{"compound": "MnCr2O2F4", "space_group": "P42/mnm, tetragonal", "method": "r²SCAN+U", "largest altermagnetic splitting [eV]": 0.29, "mean altermagnetic splitting [eV]": 0.079, "lead of the best altermagnetic order over the best other [meV per magnetic atom]": 4.2}
{"compound": "NaTl3V2O6F2", "space_group": "P-3m1, trigonal", "method": "the learned potential PET-OMATPES, at its own relaxed structure and not DFT's", "volume, as a learned potential alone relaxes it [Å³ per atom]": 16.90, "formation energy, as a learned potential alone relaxes it [eV per atom]": -2.133, "energy above rivals, as a learned potential alone relaxes it [meV per atom]": 28}
{"compound": "Ti4Al3C2", "space_group": "P3m1, trigonal", "method": "r2SCAN", "volume [Å³/atom]": 14}
{"compound": "ordered W0.5Mo0.5O3", "space_group": "P2/c, monoclinic", "method": "HSE06", "energy of formation [eV/atom]": -2.0}
{"compound": "V2MnRu4Sn", "space_group": "P4/mmm, tetragonal", "method": "r2SCAN", "bulk modulus [GPa]": 226}
{"compound": "FeNpO4", "space_group": "P2/c, monoclinic", "method": "r2SCAN", "energy of formation [eV/atom]": -2.5}
{"compound": "MnVBO4", "space_group": "Pnma, orthorhombic", "method": "r2SCAN", "energy of formation [eV/atom]": -2.4}
{"compound": "IOF3", "space_group": "Cm, monoclinic", "method": "r2SCAN", "net moment [μB/atom]": 0.0}